DFT results

Q: What does DFT (PBEsol) give for a NbMo(110) slab [Pm-3m] (13.7 Å thick)?
A: The work function is 4.6 eV.

Q: What does PW91 give for a MnPdTe2(11-20) slab [P-3m1] (4.1 Å thick)?
A: The work function is 4.6 eV.